Computed values

K3Pt4Cd4 [I-43m] by r2SCAN → resistivity ρ at 300 K 35.2 micro-ohm cm
LaIrCu [Imma] by r2SCAN → resistivity ρ at 300 K 46.7 micro-ohm cm
Zr5Pb3Te [P63/mcm] by r2SCAN → resistivity ρ at 300 K 64.3 micro-ohm cm
Ta3NbC4 [Cmmm] by r2SCAN → resistivity ρ at 300 K 22.8 micro-ohm cm
HfTi2O [Cmmm] by r2SCAN → resistivity ρ at 300 K 22.9 micro-ohm cm
Zr3GaN [Cmcm] by r2SCAN → resistivity ρ at 300 K 33.3 micro-ohm cm
Zr3Nb2Ge3 [P63/mcm] by r2SCAN → resistivity ρ at 300 K 61.7 micro-ohm cm
ZrTiTe4 [P2/m] by r2SCAN (remark: relaxed again to a volume 10% larger than its try's) → resistivity ρ at 300 K 154.2 micro-ohm cm